CaPN in P2₁/m was studied in PBEsol, where its mean first-shell distance ⟨R⟩ for the P site equals 1.635 angstrom.
CaMn₂P₂ in P2₁/m was studied in PBEsol (remark: doubtful), where its mean first-shell distance ⟨R⟩ for the P site equals 2.458 angstrom.